DFT results

Task: estimate the hybrid DFT (HSE06) result for Li25Zr12CN23 (space group Cm).
Answer: computed E<sub>g</sub> 2.50 eV

Q: What does DFT (r2SCAN) give for AsNiZr (space group Pnma, No. 62)?
A: The formation energy per atom is -0.96 eV/atom.

Task: estimate the DFT (r2SCAN) result for MnAlB4 (space group Pbam).
Answer: max. atomic moment 1.93 μ_B, magnetization 0.00 T, absolute spin polarisation at the Fermi level 0.00 % and energy of the lowest non-ferromagnetic order relative to the ferromagnetic state -19.7 meV per magnetic atom

Task: estimate the DFT (r2SCAN) result for IrLa<sub>4</sub>O<sub>7</sub> (space group C2/m, No. 12).
Answer: shear modulus 53 GPa and Young's modulus of elasticity 139 GPa